## InAs (F-43m) with Be on 3.7% of the In sites (6.6×10²⁰ cm⁻³), periodic array of neutral dopants, at the undoped r2SCAN+rVV10 lattice, no spin-orbit coupling
LAK on r2SCAN geometries results
remark: the same calculation in HSE06 missed its lab check
computed change in the band gap (undoped host with as many holes in jellium): 0.005 eV
rise of the absorption edge (undoped host with as many holes in jellium): 0.387 eV
optical effective mass (undoped host with as many holes in jellium): 0.497 m_e
unscreened plasma energy (undoped host with as many holes in jellium): 1.35 eV

## near-interface N dangling bond back-bonded to two Ga and one Al for Si3N4 on polar Al0.25Ga0.75N faces, 1.0 Å into the Al0.25Ga0.75N from interface 2, the N face, (000-1), of Al0.25Ga0.75N against Si3N4, total charge 0, reaction: N-H + H′2 → N-H′ + HH′
RPBE results
remark: one path at one site in one model; an end point may not be fully relaxed; more than one step, with one saddle converged; not checked against measurements
forward barrier: 1.60 eV

## cyclo[CH(CH2CH3)CH2CH2CH2CH2CH2]* → cyclo[C(CH2CH3)CH2CH2CH2CH2CH2]* + H* on Mo(110)
optB88-vdW//rev-vdW-DF2 results
remark: the same calculation in rev-vdW-DF2 missed its lab check
activation barrier from the adsorbed reactant: 1.09 eV
energy of the transition state relative to the gas-phase reactant: 0.16 eV

## wurtzite AlN with Zn on 16.7% of the cation sites and V on 8.33% of the cation sites, stress-free, one quasi-random Al36Zn8V4N48 cell, lowest unconstrained path found for polarization reversal in 48 formula units
LDA results
remark: not checked against measurements
switching barrier: 89.4 meV per formula unit

## monoclinic (P21/c) Hf0.5Zr0.5O2 with Ce on 6.25% of the cation sites, clamped to the polar phase's (111) plane at +3% biaxial strain, in its own lowest orientation, one quasi-random Hf15Zr15Ce2O64 cell
HSE06 on r2SCAN+rVV10 geometries results
remark: not checked against measurements
highest filled level relative to the polar Pca21 film's (aligned at the anions): -0.15 eV
lowest empty level relative to the polar Pca21 film's (aligned at the anions): 0.15 eV

## nitrogen vacancy near the Si4O5N2/Si(001) interface, 3.4 Å inside amorphous Si4O5N2 from interface 1, site with 3 bonds to Si, E_F set at E_V of Si, exchange with N2 molecules
r2SCAN results
remark: one site in one model; the defect moves or rebonds away from this site; includes a wider rearrangement of the stack; not checked against measurements
formation energy (charge +1): 2.88 eV

## aqueous conversion of [Ta(C4H3O6)(OH)3]⁻ (distorted octahedral, singlet, ligand bound by 1 alcohol O and 2 carboxyl O, protonated at alcohol O) to [Ta(C4H4O6)(OH)4]⁻ (octahedral, singlet, ligand bound by 1 alcohol O and 1 carboxyl O, protonated at alcohol O and carboxyl O), balanced by liquid water; ligand, in any protonation state: L-tartrate
PBE0-D3(BJ)/SMD//B3LYP-D4 with no outer waters results
remark: not checked against measurements
standard Gibbs energy change at 25 °C: 18.9 kJ/mol

## an isolated pair of neutral Ca and I atoms, lowest electronic state found, relative to the separate atoms
scalar-relativistic r2SCAN results
remark: not checked against measurements
interaction energy (1.2 Å apart): 88.46 eV
interaction energy (1.3 Å apart): 61.68 eV
interaction energy (1.4 Å apart): 43.46 eV
interaction energy (1.5 Å apart): 30.63 eV
interaction energy (1.6 Å apart): 21.21 eV
interaction energy (1.8 Å apart): 9.130 eV

## atomic H adsorbed on bare Cu(110), coverage 0.93 per nm²
rev-vdW-DF2 results
shortest bond from adsorbate H to surface Cu: 1.65 Å

## quartz (silicon(IV) oxide) in P3221, C_O-P_Si, charge 0, spin 1/2, about C1 symmetry, nucleus: Si with 3 O at 1.62 to 1.63 Å and 1 C at 1.77 Å, 1.77 Å from the atom with the most spin
r2SCAN on HSE06 geometries results
net spin on the atom (in its Voronoi cell): 0.017 electrons

## gas-phase dissociative ionization e⁻ + CH2C≡CH → CHCCH⁺ + H + 2 e⁻, parent molecule: propargyl radical
ωB97M-V//ωB97X-D3(BJ) results
remark: not checked against measurements
thermochemical threshold energy at 0 K: 13.05 eV

## non-crystalline Ta2O5 with 4.7 surface OH groups per square nanometer, reaction [C6H6N]* + Ru(tmm)(CO)3 → [C6H6N]Ru(tmm)(CO)2* + CO (Ru(tmm)(CO)3 = tricarbonyl(trimethylenemethane)ruthenium) at a full inhibitor layer of aniline (bound by aniline + OH* → C6H6N* + H2O; 3.9 per nm²), A = 1.27 nm² per cell
ωB97M-V//r2SCAN+rVV10 results
remark: not checked against measurements; one patch of a glass that a learned potential made; the slab has a lower form
transition-state energy (relative to the separated reactants): 1.45 eV
activation barrier (from the adsorbed state): 2.08 eV
reaction energy (from the separated reactants to the adsorbed products): 1.43 eV
reaction energy (from the separated reactants to the separated products): 1.43 eV

## gas-phase dissociation SiH2(NEtMe) → SiH(NEtMe) + H
B2GP-PLYP-D3(BJ)//ωB97X-D3(BJ) results
remark: not checked against measurements
bond dissociation energy at 0 K: 2.13 eV

## one Sn atom on substrate-free monolayer 1H-MoSe2 with one vacant Mo site
rev-vdW-DF2 on r2SCAN+rVV10 geometries results
remark: not checked against measurements; a trap on the path costs more to leave; leaving the opening costs more
barrier to pass through the sheet from where it lands: 0.50 eV

## amorphous InGaZnO4, O atom (bonded to 2 In and 1 Zn; 3.93 Å from the defect) at interstitial H (charge -1; as a hydroxyl; nearest metals Zn at 2.5 Å, Zn at 2.5 Å, Ga at 2.7 Å, In at 2.9 Å and Ga at 3.0 Å)
r2SCAN results
remark: not checked against measurements; a learned potential made the glass; it may ionize in a larger cell; metals trap two of the electrons, and in HSE06 such forms are almost never as stable as charge +1; without the cell's charged background, about 0.2 eV higher per unit of positive charge; with the core hole its sign may differ
initial-state O 1s binding-energy shift (relative to its element's mean in the defect-free film): -0.56 eV
initial-state O 1s binding-energy shift (relative to the same atom without the defect): 0.08 eV

## SiH3OH(a) → SiH2OH(a) + H(a) on the Si-terminated (112) face of the tetragonal polymorph of WSi2
rev-vdW-DF2 results
remark: not checked against measurements
reaction energy (each species adsorbed separately): -1.04 eV

## mono-H-terminated Si(111), one H per top-layer Si, etch step (*Si)SiF3 + HCl(g) → *SiH + SiClF3(g) (HCl breaking the last Si-Si back bond; once the site has reacted with 2 HF), surface area of 1.15 nm² per cell
HSE06-D3(BJ)//r2SCAN+rVV10 results
remark: not checked against measurements; a better way to the gas may need less; other bonds change too; the product probably lies well above its usual form
desorption energy of the gaseous product: 0.32 eV

## CaTl3 in Pm-3m, r2SCAN structure
r2SCAN with spin–orbit coupling + Boltzmann transport with a constant mean free path results
remark: the same calculation in r2SCAN missed its lab check
apparent carrier density from the size of the mean Hall coefficient at 295 K: 2.51 ×10²² cm⁻³
Hall mobility at 295 K per nm of mean free path: 1.56 cm²/(V s)

## dissociation of SbOF3 into SbOF2 and F in the gas phase
ωB97M-V//ωB97X-D3(BJ) results
remark: not checked against measurements; unsure, as CCSD(T) disagrees
bond dissociation energy at 0 K: 3.54 eV

## heavily doped GaAs (F-43m) with 1.56% substitution of Ga by Si ([Si] = 3.4×10²⁰ cm⁻³), periodically doped with neutral impurities, r2SCAN cell parameters from before doping, excluding SOC
r2SCAN results
remark: not checked against measurements
band velocity relative to the undoped band's (corrected for the array's band folding, at the Fermi surface): 0.97
spectral weight kept by the unfolded band (at the Fermi surface): 97 %
share of the band on Si (at the Fermi surface): 5.1 %
share of the band on the replaced atom before doping (at the Fermi surface): 0.9 %

## amorphous oxide of In and Ga in the atomic ratio 2:1, In atom (with a share of the trapped electrons; neighbours O at 2.05, 2.09, 2.15 and 2.23 Å; nearest metal In at 2.91 Å; 2.16 Å from the defect) at an O vacancy holding one H (charge -1; as H on metal; the missing O was bonded to 3 In and 1 Ga; nearest metals In at 1.7 Å, Ga at 2.2 Å, In at 2.2 Å, Ga at 2.5 Å and Ga at 3.5 Å)
r2SCAN ΔSCF results
remark: not checked against measurements; a learned potential made the glass; metals trap two of the electrons, and in HSE06 such forms are almost never as stable as charge +1; without the cell's charged background, about 0.2 eV higher per unit of positive charge
core-level In 3d binding-energy shift (relative to its element's mean in the defect-free film): -0.42 eV

## bare (0001) surface of α-Al2O3, C atom (in C5HF6O2; bonded to O and 2 C; one of 2 alike) of reacted hexafluoroacetylacetone (enol) (split into C5HF6O2 (on Al) and H (on O)), coverage = 0.73/nm2
r2SCAN on r2SCAN+rVV10 geometries results
remark: other products may be lower
range of the initial-state C 1s shifts over the like atoms (highest less lowest): 0.08 eV

## solid Ti(C5Me5)2(NH2), molecular crystal, sp. gr. P21/c, Z(primitive) = 4
rev-vdW-DF2 results
mean Ti-N bond length: 1.961 Å
mean Ti-C bond length: 2.390 Å
shortest intermolecular C-H contact: 2.68 Å
shortest intermolecular H-H contact: 2.24 Å
shortest intermolecular N-H contact: 2.84 Å

## beta-trisilicon tetranitride in P63/m, point defect Pt_Si, charge +1, spin 1/2, about Cs symmetry, nucleus: Pt with 4 N at 1.84 to 2.00 Å, part of the defect and with the most spin
DD-PBE0 on HSE06 geometries results
remark: transition-metal guests' couplings missed their lab check; much of the isotropic part may be the PAW potential's error; the orbital term is left out, and may be large
isotropic ¹⁹⁵Pt hyperfine coupling a: -782 MHz